r2SCAN-D4//ωB97X-D3(BJ) predicts that the gas-phase dissociative electron attachment e⁻ + SnCl3(NEt2) → SnCl2(NEt2) + Cl⁻ (remark: not checked against measurements) has a thermodynamic threshold energy at 0 K of -0.43 eV. B2GP-PLYP-D3(BJ)//ωB97X-D3(BJ) gives the gas-phase dissociative ionization e⁻ + InH2(SMe) → InH2 + SMe⁺ + 2 e⁻ (remark: not checked against measurements) a thermodynamic threshold energy at 0 K of 12.25 eV.